Simulation summary

Task: estimate the HSE06 ΔSCF result for a Ge atom (bonded to 2 Si at 2.41 to 2.53 Å and 1 Ge at 2.45 Å; 2.1 Å from the defect's centre; 6.3 Å into the Si0.5Ge0.5 from the interface) at a Ge vacancy (charge 0; 7.8 Å into the Si0.5Ge0.5 from the interface) in a stack of coherently strained Si0.5Ge0.5 on (001) silicon (remark: atoms' shifts narrowly missed their lab check; one small model of the interface).
Answer: core-level Ge 2p binding-energy shift (relative to the same atom without the defect) -0.11 eV